Simulation summary

compound; space group; system; theory; remark; result; experimental value
hexagonal Ir2Mg4GeSi; P-6m2, No. 187; Sb replacing Ge (SbGe), 1-in-4 replacement; MS-B86bl; doubtful: it includes the strain energy of another functional's geometry; substitution energy E_sub 0.49 eV; -
orthorhombic AgPdPtMg; Pmmm, No. 47; neutral Pt-site vacancy (VPt), 32-atom cell, chemical potentials of the pure elements; LDA; doubtful: it includes the strain energy of another functional's geometry; defect formation enthalpy ΔHf 1.68 eV; -
tetragonal ZnNiFe2N; P4/mmm, No. 123; -; LDA; -; "density of states N(E) averaged over approximately EF ± 0.4 eV 0.733 states/eV per atom; spin polarization around the Fermi energy -39.67 %; largest local spin magnetic moment μ_spin 2.228 μB"; -
tetragonal Rh3BSn(100) surface; P4/mbm, No. 127; film 11.4 angstroms in thickness; r2SCAN+SOC; doubtful: it includes the strain energy of another functional's geometry; E_surf 1.74 J m⁻²; -
Zr2GaC; R3m; (11-20) surface, 8.2 Å film; r²SCAN; -; calculated E_gap 0.00 eV; -
Sc2TiPt9; P4/mmm; neutral Sc vacancy, 24-atom cell, from the pure elements; HSE; doubtful: it includes the strain energy of another functional's geometry; defect formation enthalpy ΔHf 6.06 eV; -
trigonal silicon carbide; P3m1, No. 156; W replacing Si (WSi) (site 1 of 5), 1-in-20 replacement; r²SCAN; -; "calculated widest band gap in the vicinity of the Fermi level 1.202 eV; calculated energy separation between the highest filled and lowest empty states 0.000 eV"; undoped SiC (6H): band gap = 3.02 eV (below 5 K)
monoclinic SnSc5Te5(100) surface; C2/m, No. 12; film 12.2 angstroms in thickness; SOGGA; -; density of states N(E) averaged over approximately EF ± 0.2 eV 0.397 states/eV per atom; -
Co3CuO; Pm-3m; -; r2SCAN-L; -; magnetic moment 0.80 μB/atom; -
InSb3S6; P21/m; -; PET-OMAD-S+D3(BJ) (machine-learned potential); -; mean atomic volume 22.4 Å3/atom; -
MnPt12In3; P4/mmm; neutral In vacancy (site 1 of 2), 32-atom cell; GGA-PBEsol; -; "density of states N(E) averaged over approximately EF ± 0.4 eV 0.791 states/eV per atom; spin polarization around the Fermi energy 11.27 %; net spin magnetic moment per cell 7.762 μB; largest local spin magnetic moment μ_spin 3.705 μB"; -
orthorhombic TiWHf2O8; Imm2, No. 44; -; GGA-PBEsol; -; "density of states N(E) averaged over approximately EF ± 0.4 eV 0.361 states/eV per atom; spin polarization around the Fermi energy 46.43 %; G_VRH 95.42 GPa; isotropic Young's modulus in the Voigt–Reuss–Hill (VRH) scheme 251.3 GPa; largest local spin magnetic moment μ_spin 0.721 μB; Poisson's ratio (Voigt–Reuss–Hill average) 0.317"; -
tetragonal Au2Ba(110) surface; I4_1/amd, No. 141; film 9.4 angstroms in thickness; N12; doubtful: it includes the strain energy of another functional's geometry; E_surf 0.41 J m⁻²; -
TiAl3-type Pd3V; -; Mo replacing vanadium (Mo(V)), with 12.5% molybdenum; GGA-PBEsol; doubtful; "density of states N(E) averaged over approximately EF ± 0.4 eV 0.847 states/eV per atom; spin polarization around the Fermi energy 13.24 %; net spin magnetic moment per cell 1.721 μB; largest local spin magnetic moment μ_spin 1.092 μB"; -
Ru3AuAl4; Pmmm; -; LDA; -; density of states N(E) averaged over approximately EF ± 0.4 eV 0.294 states/eV per atom; -
rhombohedral InZnPtBa(11-20) surface; R3m, No. 160; film 9.0 angstroms in thickness; r²SCAN; doubtful; density of states N(E) averaged over approximately EF ± 0.2 eV 0.581 states/eV per atom; -